Formula; Space group; Case; Method; Remark; Result
SnTiO3; Amm2; on the lattice of GeTiO3; HSE06; -; calculated direct band gap 2.811 eV
Si3C2Sn; P3m1; +1.5% biaxial strain parallel to (0001), zero out-of-plane strain; HSE06; -; "N(E) within ~0.4 eV of EF 0.067 states/eV per atom; strain energy Es 6.646 meV atom⁻¹; average in-plane stress (tensile positive) 4.559 GPa"
silver cerium nitride Ag2CeN2; P-3m1; -; PET-OMat-S (machine-learned potential); -; volume 15.5 Å3/atom
Na2MgHgF6; R3; R3 order with 77% unlike pairs; PET-MAD-S 1.6 (machine-learned potential); -; bulk modulus B0 63 GPa
C6H4BCl3N2Te; C2/m; at the lattice parameters of C6H4BCl3N2Se; r2SCAN+D3(BJ)+SOC; -; average electron effective mass 1.89 m0
chalcopyrite ZnSnAs2; I-42d; +0.8% uniaxial strain along [110]; PBEsol; -; "strain energy Es 0.381 meV atom⁻¹; uniaxial normal stress (compression negative) 0.661 GPa"
YCo2Si2; I4/mmm; -; r2SCAN+rVV10; -; calculated band-gap energy 0.00 eV
magnesium zinc sulfide Mg4ZnS5; R3m; under uniaxial strain of +1.5% in the [11-20] direction, other dimensions fixed; HSE06; -; "average nearest-neighbor distance 2.424 angstrom; minimum first-shell distance around S 2.356 angstrom; distance from S to its farthest first-shell neighbor 2.460 angstrom"
potassium silver gold arsenide K3Ag2AuAs2; C2/m; (001) in-plane biaxial strain of +1.2%; PBEsol; -; "orientationally averaged effective hole mass (harmonic average) 0.452 m0; strain energy Es 1.034 meV atom⁻¹; average in-plane stress (tensile positive) 0.522 GPa"
Hg2Mg3SeTe4; R3m; (0001) in-plane biaxial strain of -1%; PBEsol; -; volume 32.1 Å3/atom
magnesium scandium telluride Mg3ScTe4; Cmmm; -; PET-OMat-S (machine-learned potential); without LO-TO splitting; highest optical phonon frequency at Γ 254 cm-1
GaInCuAgSe4; I-4; (100) in-plane biaxial strain of +2%; HSE06; -; volume 25.3 Å3/atom
yttrium phosphide Y5P; R-3m; -; r²SCAN; -; "crystal density 4.216 g cm⁻³; average nearest-neighbor distance 3.167 angstrom; unit-cell edge length a 3.765 angstrom; lattice constant c 45.76 angstrom; average of the 6 shortest interatomic distances from the P site 2.728 angstrom"
cadmium zinc tin oxide CdZnSnO4; Pmma; -; HSE06@PBE; -; calculated band-gap energy 2.11 eV
manganese mercury chloride MnHgCl2; C2/m; -; PBEsol; -; formation energy per atom -0.70 eV per atom
Fe3Ir2PdNi6; Pmm2; on the lattice of Fe3Co2PdNi6; TM; -; net magnetic moment μ 1.09 μ_B/atom
intermetallic Cd2PtSn; Cmc2_1; -0.5% uniaxial deformation along [001]; r²SCAN; -; "N(E) within ~0.2 eV of EF 0.334 states/eV per atom; strain energy Es 0.152 meV atom⁻¹; uniaxial normal stress (compression negative) -0.326 GPa"
titanium iron fluoride Ti2FeF9; P-3m1; -; WC; -; net magnetic moment μ 0.25 μ_B/atom
intermetallic TiV2Mn; Fm-3m; -; MS0; -; calculated band-gap energy 0.00 eV
VNi5; C2/m; -; r²SCAN; -; N(E) within ~0.2 eV of EF 0.998 states/eV per atom
intermetallic WMoIrCu; Pmm2; under 5 GPa; r²SCAN; -; "distance from Ir to its farthest first-shell neighbor 2.823 angstrom; ΔV/V0 -1.656 %"
In2PAs; P3m1; -; PET-MAD-S 1.6 (machine-learned potential); -; volume 22.2 Å3/atom
In2ZnGeN4; I-42m; -; B1WC; -; calculated direct band gap 1.582 eV
intermetallic Fe4PtPd3; P4/mmm; -; PET-OMat-S (machine-learned potential); -; bulk modulus B0 151 GPa